{"compound": "ordered K0.25Rb0.75LiTe", "space_group": "Pmm2", "method": "GW (G₀W₀@r²SCAN)", "computed VBM–CBM gap [eV]": 3.8}
{"compound": "NbRh2Cu3Al2", "space_group": "P3m1", "method": "PBEsol", "average DOS within approximately ±0.2 eV of the Fermi level [states/eV per atom]": 0.506}